Calculated properties

## BiPd6Zr (space group Fm-3m), (111) surface
DFT (r2SCAN) results
specific surface energy: 1.20 J/m^2

## Ni2B (space group I4/mcm), (332) surface, no spin
RPBE results
specific surface energy: 2.01 J/m^2

## B2Fe4MnSi (space group I4/mcm), (213) surface
DFT (r2SCAN) results
specific surface energy: 2.39 J/m^2

## C3Li4 (space group C2/m), (110) surface
DFT (r2SCAN) results
specific surface energy: 0.61 J/m^2

## CoMn3Nb2 (space group P63/mmc), (10-12) surface
DFT (r2SCAN) results
specific surface energy: 2.57 J/m^2

## Th5Si4 (space group P41212), (111) surface
DFT (r2SCAN) results
specific surface energy: 1.35 J/m^2

## V3Si2O8 (space group P21/c), (101) surface
DFT (r2SCAN) results
specific surface energy: 1.07 J/m^2

## D022 vanadium trialuminide (space group I4/mmm), (110) surface
DFT (r2SCAN) results
specific surface energy: 1.97 J/m^2

## CaP2Tl2 (space group P63/mmc), (10-10) surface
DFT (r2SCAN) results
specific surface energy: 0.60 J/m^2

## BaC2N4Zn (space group Pbca), (120) surface
r2SCAN+rVV10 results
specific surface energy: 0.75 J/m^2

## SnGe3Te4 (space group R3m), (0001) surface
r2SCAN+rVV10 results
specific surface energy: 0.42 J/m^2

## AsCd2Ge2P3 (space group C2), (310) surface
DFT (r2SCAN) results
remark: may be polar
specific surface energy: 0.77 J/m^2

## AsCu8 (space group I4/mmm), (301) surface
DFT (r2SCAN) results
specific surface energy: 1.23 J/m^2

## Cu2Se2SiTe2Zn (space group C2), (100) surface
r2SCAN+rVV10 results
specific surface energy: 0.50 J/m^2

## Pd13Te2 (space group P-1), (-211) surface
DFT (r2SCAN) results
specific surface energy: 1.18 J/m^2

## Fe5Sn (space group C2/m), (101) surface
DFT (r2SCAN) results
specific surface energy: 1.95 J/m^2

## In18Mo2O36Ti (space group P1), (001) surface
DFT (r2SCAN) results
specific surface energy: 0.69 J/m^2

## BeHg3Te4 (space group P-43m), (110) surface
r2SCAN+rVV10 results
specific surface energy: 0.30 J/m^2

## Hf4SnN3 (space group P63/mmc), (10-10) surface
DFT (r2SCAN) results
specific surface energy: 1.75 J/m^2

## Ga15Ge4PtSb8Te4 (space group Cm), (010) surface
r2SCAN+rVV10 results
specific surface energy: 0.69 J/m^2

## Al2Ba2Mg15 (space group R-3m), (02-21) surface
DFT (r2SCAN) results
specific surface energy: 0.76 J/m^2

## B35 CoSn, (20-21) surface, spin polarization neglected
DFT (PBEsol) results
specific surface energy: 1.50 J/m^2

## AlCuPt3 (space group Cmcm), (001) surface
DFT (r2SCAN) results
specific surface energy: 2.03 J/m^2

## GeMg5Rh6 (space group Immm), (123) surface
DFT (r2SCAN) results
specific surface energy: 1.74 J/m^2